| Crystal | Space group | Case | Theory | Remark | Result |
|---|---|---|---|---|---|
| amorphous Ga-Zn oxide (Ga:Zn = 5:1) | - | O atom (of a hydroxyl; neighbours Ga at 1.87 Å (which has 5 O), Ga at 2.03 Å (4 O); H at 0.970 Å; 0.97 Å from the defect) at interstitial H (charge -1; as a hydroxyl; nearest metals Ga at 2.4 Å, Ga at 2.6 Å, Ga at 2.7 Å, Zn at 3.0 Å and Ga at 3.2 Å) | r2SCAN | not checked against measurements; a learned potential made the glass; metals trap two of the electrons; without the cell's charged background, about 0.2 eV higher per unit of positive charge; with the core hole its sign may differ | O 1s binding energy shift without final-state effects, relative to the O average in the defect-free film -0.10 eV; defect-induced initial-state shift in the O 1s binding energy of the same atom -0.23 eV |
| HCl* → Cl* + H*, IrAl(110), Al/Ir-terminated, 7.8 Cl·nm⁻² pre-adsorbed | - | surface cell area 1.02 nm² | harmonic transition-state theory on optB88-vdW//rev-vdW-DF2 | the same calculation in rev-vdW-DF2 missed its lab check on clean surfaces' barriers; the barrier may be too high, as the path starts above the reactants' lowest state; the layer rearranges into a higher form than its reference, and a lower one may exist | log₁₀ of the forward rate constant kf (s⁻¹) at 200 °C 2.8; log₁₀ of the forward rate constant kf (s⁻¹) at 300 °C 4.3; log₁₀ of the forward rate constant kf (s⁻¹) at 400 °C 5.3; log10(sr) at 300 °C, with sr the reactive sticking coefficient without blocking by the layer -8.1 |
| amorphous phase of In-Ga-Zn-O with 10:1:1 cation stoichiometry | - | O atom (bonded to 4 In; 2.97 Å from the defect) at an O vacancy (charge +2; the missing O was bonded to 4 In; nearest metals In at 2.2 Å, In at 2.4 Å, In at 2.7 Å, In at 2.8 Å and In at 3.5 Å) | HSE06 on r²SCAN geometries | such values missed their lab check; a learned potential made the glass | oxygen-17 quadrupolar coupling C_Q 4.44 MHz |
| aqueous Si(GeH3)(OH)2-GeH3 + F⁻ reaction (Si–Ge cleavage, SiGe cluster model) | - | extra explicit waters: 2, etchant: 1 M, mechanism: associative | LC-ωPBE-D3(BJ)/SMD//B3LYP-D4 | this method missed its lab check; the change with temperature is unreliable; ωB97M-V's barriers for Ge and SiGe are far above those from measured etch rates | log10 of the pseudo-first-order Eyring rate constant per bond in s⁻¹ at 80 °C and 1 mol/L etchant 6.4 |
| reaction Ru(Me-amd)2(CO)2* + H* → Ru(Me-amd)(CO)2* + HMe-amd* on Ru(0001) precovered with 10.1 H per nm² | - | 1.59 nm² cell, HMe-amd: N,N'-dimethylacetamidine, Me-amd: N,N'-dimethylacetamidinate | harmonic transition-state theory on optB88-vdW//rev-vdW-DF2 | the same calculation in rev-vdW-DF2 missed its lab check on clean surfaces' barriers; the search may have missed a lower arrangement of the layer; the barrier may be too low, as DFT didn't follow the whole path; may be too fast, as any rise to the separated fragments isn't counted | log10 of the forward rate constant in s⁻¹ at 200 °C, per site at unit coverages 1.1; log10 of the forward rate constant in s⁻¹ at 300 °C, per site at unit coverages 3.6; log10 of the forward rate constant in s⁻¹ at 400 °C, per site at unit coverages 5.4 |
| bare monoclinic ZrO2(-111) | - | surface O atom (bonded to 2 Zr, and to C of the adsorbate; level with the adsorbate-free surface's top heavy atom) beside intact adsorbed acetone, coverage 0.75 per nm² | r²SCAN+rVV10 | a bond of the surface opens | minimum O–Zr bond length 2.16 Å; largest bonded O–Zr distance 2.24 Å; r(O_surf–C_ads) 1.46 Å |
| zinc-blende GaP | F-43m | Si on Ga's site next to a vacancy of Ga, charge +1, spin 3/2, about Cs symmetry, nucleus: P with 1 Si at 2.26 Å and 2 Ga at 2.40 Å, 3.87 Å from the atom with the most spin | HSE06 | the ground state is unsure; the isotropic part lacks core polarization | ³¹P isotropic hyperfine interaction a_iso 178 MHz; b(³¹P) (A∥ = a + 2b) 27.7 MHz |
| Si_2O≡Si• defect near the interface of the Al-doped HfO2/SiO2/Si(001) stack | - | 0.4 Å into the Si from interface 4, the lower (001) face of Si against SiO2, total charge 0, reaction: Si• + H2 → Si-H + H | RPBE | one path at one site in one model; the released atom ends up bonded, not free; an end point may not be fully relaxed; more than one step, with one saddle converged; the same calculation in HSE06 missed its lab check | TS energy referenced to the separated reactants, neutral dangling bond and gas-phase H2 1.32 eV |
| β-Si3N4(0001) (NH2: 6.0 nm⁻², NH: 6.0 nm⁻²) | - | etch step (*N)2(*NH)Ge(NH2) + HF(g) + H2O(g) → (*N)2(*NH)GeF + H2O(g) + NH3(g) (HF replacing NH2, with H2O as the proton's relay; Ge in place of the reacting Si atom), 1.50 nm² surface cell | HSE06-D3(BJ)//r²SCAN+rVV10 with a CCSD(T) cluster correction | not checked against measurements | coadsorption energy E_coads of both reactant molecules (negative = bound) -1.38 eV |
| Co(acac)3 adsorbed on Si-terminated CoSi2(111) precovered with 4.0 I per nm² | - | 1.49 nm² cell, acac: acetylacetonate | rev-vdW-DF2 | this method missed its lab check on clean surfaces; it binds differently on the clean surface | change in adsorption energy relative to the clean surface (positive = weaker binding) -0.08 eV |
| hydroxylated β-Ga2O3(010) at a terminal OH coverage of 5.8 nm⁻² and a bridging OH coverage of 5.8 nm⁻² | - | O atom (bonded to C, and to Ga of the surface; accepting an H bond from O) of intact adsorbed HCOOH, adsorbed at an areal density of 0.73/nm² | r²SCAN ΔSCF on r²SCAN+rVV10 geometries | its lab check passed, but had no case like this; partly dissociated, with a bond stretched by over 18%; at best metastable, as a reacted form is lower | O 1s core ionization energy (relative to the vacuum level of the surface with no adsorbate, calibrated using one experimental peak) 537.82 eV; binding energy offset of the oxygen 1s photoemission peak from the substrate's own peak 2.08 eV; O 1s core-level shift excluding final-state screening, relative to the same line of the substrate 1.11 eV; relaxation contribution to the O 1s chemical shift with respect to the substrate peak 0.97 eV |
| wurtzite GaN | - | zinc–cadmium defect pair (Zn_Ga–Cd_Ga), charge 0, spin 1, about C1 symmetry, nucleus: Ga with 4 N at 1.93 to 1.95 Å, 4.8 Å from the atom with the most spin | PBEsol on HSE06 geometries | - | ⁶⁹Ga nuclear quadrupole coupling eQV_zz/h 9.58 MHz; net unpaired spin inside the atomic Voronoi polyhedron 0.001 electrons |
| AlI2 adsorbed on Al/Cu-terminated η2-CuAl(001) (axes b < c < a) | - | - | r²SCAN+rVV10//rev-vdW-DF2 | the same calculation in rev-vdW-DF2 missed its lab check; some starts fell apart, so it may be short-lived | formation energy (reference species: Al(s), HI(g), H2(g)) -3.50 eV |
| hydroxylated m-HfO2(-111) surface (OH coverage: 2.3 nm⁻² terminal, 2.3 nm⁻² bridging) | - | band of the bend of OH bonded to two Hf (the 3rd highest in wavenumber of 4 such; one mode per cell) at the reacting site after the step O-H* + Si(nPr)Cl3 → O-Si(nPr)Cl2* + HCl, cell area 1.3 nm² | rev-vdW-DF2 | not checked against measurements; the product may have lower forms | infrared band strength per cell for out-of-plane polarisation 4.9 km/mol |
| a-InGaO (In:Ga = 1:2) | - | O atom (bonded to 2 In and 1 Ga; 3.77 Å from the defect) at an O vacancy (charge 0; the missing O was bonded to 2 In and 1 Ga; nearest metals In at 1.8 Å, Ga at 1.8 Å, In at 2.5 Å, Ga at 3.6 Å and Ga at 3.6 Å) | LAK on r²SCAN geometries | such values missed their lab check; a learned potential made the glass | oxygen-17 quadrupolar coupling C_Q 3.93 MHz |
| wurtzite AlN | P63mc, #186 | zirconium–carbon defect pair (Zr_Al–C_N), charge +1, spin 1/2, about C3v symmetry, nucleus: N with 4 Al at 1.89 to 1.90 Å, 2.94 Å from the atom with the most spin, mean of 3 alike | HSE06 | the sign means little, as η is near 1 | ¹⁴N quadrupole coupling constant e²qQ/h 0.18 MHz; asymmetry parameter η 0.93 |
| cubic Y2O3 | - | silicon–fluorine defect pair (Si_Y–F_O), charge +2, C1 symmetry, local vibrational mode: the highest of 4, mainly a stretch of O-Si | r2SCAN | - | mode kinetic energy fraction on O at 1.68 Å from the defect's Si 0.46; mode kinetic energy fraction on the defect Si 0.42; mode kinetic energy fraction on O at 1.69 Å from the defect's Si 0.06; displacement angle θ relative to ⟨110⟩ (defect Si) 15 degrees |
| interstitial O near the interface of amorphous Al2O3 on β-Ga2O3(-201) | - | 4.2 Å into the β-Ga2O3 from interface 1, bonded to 2 O at charge +2, bonded to 3 Ga at charge -2 | r2SCAN | one site in one model; its depth differs with its charge; the same calculation in HSE06 missed its lab check | effective correlation energy U for defect charge q = 0 1.69 eV |
| bcc W Σ9 (114)[1-10] symmetrical tilt grain boundary containing Ti | - | replacing W, 4.69 solute atoms per nm² | r²SCAN + Landauer transport | this method missed its lab check on pure metals' clean boundaries; may not be converged | increase in resistance-area product over the clean boundary 0.020 fΩ m²; RA 1.34 fΩ m²; mean electron reflection probability 53.9 %; Landauer G/A 0.4009 ×10¹⁵ S/m² |
| sandwich of m-phase HfO2(010) between molybdenum (110) slabs (oxygen content raised by 5.6 atoms per nm²) | - | Mo atom (bonded to 1 H at 1.85 Å and 10 Mo at 2.60 to 3.18 Å; bonded to the added H; in the electrode's outer plane) at H on O's site (1.8 Å into the monoclinic HfO2(010) from the electrode's outer plane) in a stack | PBEsol ΔSCF on r²SCAN geometries | atoms' shifts narrowly missed their lab check; one small model of the interface | ΔEB(Mo 3d) relative to the same atom in the defect-free system -0.24 eV; Mo 3d core-level shift in the initial-state approximation, with respect to the same atom in the absence of the defect -0.26 eV; Mo 3d chemical shift due to final-state effects, relative to the same atom in the defect-free system 0.02 eV |
| Q³ α-cristobalite SiO2(101) surface (4.9 SiOH nm⁻²) | - | band of the O-H stretch of hydrogen-bonded OH bonded to Si (the higher in wavenumber of 2 such; one mode per cell) at the reacting site after the step Hf-O-H* + GaMe3 → Hf-O-GaMe2* + CH4 (earlier: HfCl4 binds at O-H and loses Cl as HCl, then H2O replaces the grafted group's Cl with OH, releasing HCl (three times)), cell area 1.6 nm² | rev-vdW-DF2 | not checked against measurements; the product may have lower forms | infrared band strength per cell for out-of-plane polarisation 180 km/mol |
| the first transition state in the aqueous cleavage of the In-O bond of [In(OH)3-OSi(OH)3]⁻ (a cluster model of a silicate of In) by H3PO4 | - | 3 further explicit waters, etchant at 1 mol/L, a path on which the metal first binds the new group; at this point: In-O forms and In-O breaks | B3LYP-D4/C-PCM | - | In–O_LG distance (LG: leaving group) 2.113 Å; abs(ν_imag) 61 cm⁻¹; indium–oxygen separation along the forming bond 2.342 Å; entering group–reaction centre–leaving group angle 88 degrees |
| gaseous Al(PH3) | - | name: (phosphine)aluminium | G0W0@ωB97X-D3(BJ)//ωB97X-D3(BJ) | not checked against measurements | binding energy of occupied level 1 counted down from the HOMO, degenerate levels counted once 5.6 eV; binding energy of occupied level 2 counted down from the HOMO, degenerate levels counted once 8.3 eV; binding energy of occupied level 3 counted down from the HOMO, degenerate levels counted once 8.9 eV; binding energy of occupied level 4 counted down from the HOMO, degenerate levels counted once 12.5 eV; binding energy of occupied level 5 counted down from the HOMO, degenerate levels counted once 12.8 eV; binding energy of occupied level 6 counted down from the HOMO, degenerate levels counted once 14.3 eV |
| Si3Ge:Te (P-4m2, [Te] = 3.8×10²⁰ cm⁻³, 3.12% of Ge sites) | - | neutral dopants arranged periodically in an ordered alloy, fixed undoped r2SCAN cell, without spin-orbit interaction | HSE06 on r²SCAN geometries | not checked against measurements; the sampled k-points may miss some valleys | Fermi energy EF above the conduction-band minimum (CBM) 0.535 eV |
| reaction cyclo[C(CH3)(SiCl3)CHCHCHCH]* → cyclo[C(CH3)(SiCl2)CHCHCHCH]* + Cl* on Si-terminated ZrSi2(021) (axes c < a < b) | - | - | optB88-vdW//rev-vdW-DF2 | the same calculation in rev-vdW-DF2 missed its lab check | activation energy from the adsorbed reactant 1.14 eV; ETS − E(gas-phase reactant) -0.03 eV |
| CH3NH* → CH3* + NH* on Al-terminated Ni2Al3(10-11) | - | - | rev-vdW-DF2 | - | stretched C-N bond length in the TS geometry (bond breaking) 2.14 Å; TS imaginary mode frequency with a frozen slab (absolute value) 554 cm⁻¹; net Bader charge on the adsorbate in the activated complex -1.43 e; zero-point vibrational energy correction to the forward reaction barrier -0.17 eV |
| the aqueous cleavage of the Si-N bond of Si(NHSiH3)(NH2)2-NH2 (a cluster model of silicon nitride) by H3PO4 | - | 3 further explicit waters, etchant at 1 mol/L, associative path | ωB97M-V/SMD//B3LYP-D4 | this method missed its lab check; the change with temperature is unreliable; ωB97M-V's Si-N barriers are far below those from measured etch rates | Gibbs free energy barrier at 80 °C (largest rise from the reactants or any preceding minimum, including off-path minima) 38.1 kJ/mol; Gibbs free energy barrier at 160 °C (largest rise from the reactants or any preceding minimum, including off-path minima) 38.4 kJ/mol |
| Mo | Im-3m | cleavage through a sheet of Ta on Mo sites in the (100) plane, 2.52 Ta per nm² or 1 per 4 primitive cells of the plane, neutral cell, cut between atomic planes 1.58 Å apart | RPBE on rescaled r²SCAN geometries | not checked against measurements; may be of another magnetic state | ideal work of separation to form two relaxed surfaces 6.06 J/m2 |
| first transition state in the aqueous cleavage of the Zr-O bond of Zr(OSiH3)2(OH)-OSiH3 (a cluster model of a silicate of Zr) by HF | - | 3 further explicit waters, etchant at 1 mol/L, a path on which the metal first binds the new group; at this point: Zr-F forms | ωB97M-V/SMD//B3LYP-D4 | - | WBI of the Zr–O bond to the leaving group 0.82; partial charge on the central Zr from IAO population analysis 1.74 e; IAO partial charge of the leaving oxygen atom -0.92 e; Wiberg bond order (WBO) of the forming zirconium–fluorine bond 0.14 |
| InGaZnO4 | - | recoil event initiated on the oxygen sublattice, layered, Ga/Zn-ordered structure, axes b < a < c, bonded to 3 In and 1 Zn, 182-atom cell at 0 K, kicked about 3° off [010], 43° from pointing at a bonded neighbour, on a line that passes 0.2 Å from the O atom 3.3 Å ahead | r²SCAN molecular dynamics | - | maximum displacement of the primary knock-on atom after a recoil of 11.9 eV 2.71 Å; maximum displacement of the primary knock-on atom after a recoil of 13.1 eV 2.89 Å |
| single W adatom on Cu(100) with Ge in a quarter of its top layer | - | - | r²SCAN+rVV10 | the adatom is metastable, as it's lower once it enters or rearranges the surface; functionals disagree on its spin; the added element's arrangement is assumed | adatom–surface-atom exchange energy -2.202 eV |
| 4H-SiC | - | titanium–beryllium defect pair (Ti_Si–Be_Si), 4H polytype, charge 0, spin 1, on the hexagonal site of Si and the quasi-cubic site of Si, about Cs symmetry, nucleus: C with 4 Si at 1.89 to 1.90 Å, 3.01 Å from the atom with the most spin, mean of 2 alike | HSE06 | - | ¹³C hyperfine A-tensor eigenvalue closest to zero 0.52 MHz; ¹³C hyperfine principal value A2 (intermediate in magnitude) 0.79 MHz; largest-magnitude principal value of the ¹³C hyperfine tensor 12.2 MHz; core-polarization contribution to the ¹³C isotropic hyperfine coupling constant -4.38 MHz |